First-principles data

formula & system & theory & remark & activation barrier relative to the adsorbed reactant [eV] \\
\hline
the reaction Mo(Cp)* → Mo* + (Cp)* on Mo(111) & - & r2SCAN+rVV10//rev-vdW-DF2 & the same calculation in rev-vdW-DF2 missed its lab check; DFT didn't follow the whole path & 1.23 \\
the reaction RuO(cod)* → Ru(cod)* + O* on Ru(0001) & cod: 1,5-cyclooctadiene & rev-vdW-DF2 & this method missed its lab check & 0.27 \\